r2SCAN+rVV10 run on NaIn₅Se₅S₃ (space group R3m) finished: B_0 = 62 GPa